Simulation summary

[RPBE//r²SCAN+rVV10] Si(100)-(2×1), with one H on each dimer atom, etch step (*Si)2(*SiH)SiH + H(g) → (*Si)2SiH2 + *SiH (H• breaking the Si-Si dimer bond; doped with P; P in place of a subsurface Si, two bonds from the site), 1.18 nm² cell (remark: not checked against measurements; a state is metallic, and so sensitive to the k-mesh): ΔEr for the best of the sites examined (separated reactants to product) = -1.82 eV
[PBEsol on r²SCAN+rVV10 geometries] Hf substituting for Ti at the head-to-tail 90° (101) domain wall in tetragonal PbTiO3, defect at (0.5, 0.5, 0.5) in the nonpolar prototype cell, charge 0, areal density on the wall of 1 per 89 Å² (remark: not checked against measurements): defect–domain-wall binding energy (positive = attractive) = 0.119 eV, defect energy offset between the two domains, magnitude = 0.001 eV
[ωB97M-V/SMD//B3LYP-D4] first transition state in the aqueous cleavage of the Si-Si bond of SiH2-Si on an edge of a ten-atom cage cut from silicon and capped with H, as on a (100) face (a cluster model of silicon) by F⁻ with NH4⁺, 3 further explicit waters, etchant at 1 mol/L, its parts already together, associative path; at this point: Si-F forms: Wiberg bond order (WBO) of the silicon–silicon bond to the leaving group = 0.97, IAO partial charge of the central Si = 0.45 e, charge of the departing Si atom in the intrinsic atomic orbital basis = 0.02 e, WBI(Si–F, forming) = 0.18
[HSE06 hybrid DFT] o-hafnium(IV) oxide in No. 29, Sc(Hf), total spin moment of 2 μB in the +1 charge state and 1 μB in the 0 charge state (remark: the same atoms are lower as another defect; from an extrapolated curve; such values missed their lab check): reorganization energy in charge state +1, from the optimized geometry of charge state 0 = 1.03 eV, Huang-Rhys parameter for charge state +1, from the relaxed geometry of charge state 0 = 32
[rev-vdW-DF2//r²SCAN+rVV10] amorphous SiO2 with 4.1 F per nm², ligand transfer F* + Ga(NMe2)3 → NMe2* + GaF(NMe2)2, which hands NMe2 to a top Si atom (originally bonded to 3 O and 1 F), 1.45 nm² cell (remark: not checked against measurements; one patch of a glass that a learned potential made; the surface is metastable, as it has a lower form): adsorption energy before reaction (negative if bound) = -0.98 eV
[DD-RSH-CAM] ordered Ga0.5Al0.5Sb in No. 115, H(i), ordered alloy (remark: a lower state may be missing; this method missed its lab check): most positive stable charge = 1 e, lowest stable charge state = -1 e
[RPBE] nickel trialuminide (NiAl3) in No. 62, cementite-type, c < a < b, relaxed uniaxial tension along [001] (remark: the same calculation in r2SCAN missed its lab check): theoretical tensile strength, taken at the first true-stress peak = 8.75 GPa
[HSE06 hybrid DFT] substitutional Zn on an Hf site near the amorphous HfO2/amorphous InGa3Zn2O8 interface, layer: amorphous InGa3Zn2O8, distance from interface 1: 0.1 Å, bonded atoms: 6 O (remark: one site in one model; a metastable level; includes a wider rearrangement of the stack; not converged with the cell's size; its depth differs with its charge; this method missed its lab check; includes rebonding): vertical CTL (-1 → -2) referenced to the VBM of a-InGa3Zn2O8 = 3.06 eV, relaxation energy after the vertical transition from charge -1 to -2 = 1.49 eV, vertical CTL (-2 → -1) referenced to the VBM of a-InGa3Zn2O8 = 0.54 eV, relaxation energy after the vertical transition from charge -2 to -1 = 1.03 eV, ΔQ (-1/-2) = 19.8 amu^½ Å
[TASK] H_i near the HfO2/GaN(0001) interface, HfO2/GaN(000-1) (N face) interface 2, 0.1 Å into the GaN, 1 N bonded at q = +1, 2 Hf bonded at q = -1 (remark: one site in one model; one charge is only metastable; the H stays a proton, with its electrons on the stack's own atoms; the same calculation in HSE06 missed its lab check): (+1/0) charge transition level above the VBM of GaN = 3.42 eV
[r²SCAN+rVV10] PbZr0.5Ti0.5O3(001) thin-film capacitor (polar tetragonal P4mm phase) with TiC(001) electrodes at zero bias (short circuit), 17 cation planes thick, ending in (Zr,Ti)O2, ordered alloy, rock-salt TiC strained to fit the film, abrupt single-domain model, planes counted from the interface that the polarization points away from (remark: not checked against measurements; the electrode is strained by up to 7.7%): polar cation–anion offset (out of plane, cation plane no. 7) = 0.32 Å, polar cation–anion offset (out of plane, cation plane no. 8) = 0.42 Å, polar cation–anion offset (out of plane, cation plane no. 9) = 0.32 Å, polar cation–anion offset (out of plane, cation plane no. 10) = 0.42 Å, polar cation–anion offset (out of plane, cation plane no. 11) = 0.32 Å, polar cation–anion offset (out of plane, cation plane no. 12) = 0.42 Å
[RPBE ΔSCF on r²SCAN+rVV10 geometries] adsorbate-free W (110) facet, surface W atom (bonded to 10 W, and to O and C of the adsorbate; 0.1 Å above the adsorbate-free surface's top heavy atom; one of 2 alike) beside intact adsorbed RuCpEt(CO)2, adsorbate coverage of 0.88 per nm² (remark: its lab check passed, but had no case like this): BE(W 4f7/2) relative to the Fermi edge with single-line experimental calibration = 31.31 eV, W 4f7/2 chemical shift referenced to the substrate's own W 4f7/2 line = -0.08 eV
[r²SCAN on r²SCAN+rVV10 geometries] bare alpha-Al2O3 (0001), intact adsorbed H2Se, adsorbate coverage of 0.73 per nm² (remark: at best metastable, as a reacted form is lower): E_vac(with adsorbate) − E_vac(without adsorbate) = -0.28 eV